K2TlInO4 (P2/m), Cd substituting for Tl, 1 in 6; HSE06; calculated largest gap near EF: 1.677 eV; calculated gap between the highest occupied and lowest unoccupied levels: 0.775 eV; net spin magnetization integrated over the cell: 1 Bohr magnetons; largest local magnetic moment (spin contribution): 0.252 Bohr magnetons
ScAlGe (Cmcm, orthorhombic), (100)-oriented surface, 9.8 Å thick film; r2SCAN; average DOS within approximately ±0.2 eV of the Fermi level: 0.456 states/eV per atom
Mg8Au3Bi2 (Cmmm, orthorhombic), (010)-oriented surface, 21.9 Å thick film; WC; average DOS within approximately ±0.2 eV of the Fermi level: 0.285 states/eV per atom
Mg2Zn3Ga4 (Fmmm, orthorhombic), In on the Ga site, substitution level 1/16; r2SCAN; average DOS within approximately ±0.4 eV of the Fermi level: 0.320 states/eV per atom
BaRh2Zn (R-3m, rhombohedral), (11-20)-oriented surface, 6.6 Å thick film; HSE06; average DOS within approximately ±0.2 eV of the Fermi level: 0.327 states/eV per atom
NbWMo2Te8 (Pm, monoclinic), Se on the Te site (site 7 of 8), substitution level 1/32; HSE06+D3(BJ); average DOS within approximately ±0.4 eV of the Fermi level: 0.245 states/eV per atom
tellurium(IV) oxide (C2/c, monoclinic), Bi on the Te site, substitution level 1/8; rVV10; substitution energy E_sub: 0.4 eV
rock-salt BaO (Fm-3m), Ge substituting for O, 1 in 27; r2SCAN+D3(BJ); net spin magnetization integrated over the cell: 2 Bohr magnetons; largest local magnetic moment (spin contribution): 1.028 Bohr magnetons
Fe5B2Si (Fmmm), Ge substituting for Si, 1 in 4; r2SCAN; average DOS within approximately ±0.4 eV of the Fermi level: 0.555 states/eV per atom; spin polarization near the Fermi level: -40.07 %; net spin magnetization integrated over the cell: 42.6 Bohr magnetons; largest local magnetic moment (spin contribution): 2.495 Bohr magnetons
RhPt2Al4 (R-3m, rhombohedral); HSE12s; calculated band gap: 0.0 eV
TbNiAl2 (Cmcm, orthorhombic), (001)-oriented surface, 3.4 Å thick film; r2SCAN; average DOS within approximately ±0.2 eV of the Fermi level: 1.297 states/eV per atom; spin polarization near the Fermi level: -26.91 %; largest local magnetic moment (spin contribution): 5.943 Bohr magnetons
Hf5Ga (Cmmm, orthorhombic), (010)-oriented surface, 19.6 Å thick film; SCAN+rVV10 (remark: doubtful: it includes the strain energy of another functional's geometry); surface energy γ: 2.2 J/m2
YPb3 (Pm-3m, cubic); LDA; calculated band gap: 0.0 eV; vs measured: band gap 0 eV (L1_2, a metal, no gap)
YCuSi (P4/nmm), neutral Y vacancy, 24-atom cell, from the pure elements; SevenNet-0 (machine-learned potential); defect formation energy: 3.3 eV
IrCoNiAl3 (Amm2, orthorhombic), (010)-oriented surface, 4.1 Å thick film; r2SCAN; average DOS within approximately ±0.2 eV of the Fermi level: 0.481 states/eV per atom; spin polarization near the Fermi level: 12.11 %; largest local magnetic moment (spin contribution): 1.628 Bohr magnetons
HfNb2Si2 (P4/mbm), (100) surface, 10.2 Å film; PBEsol; WF: 4.2 eV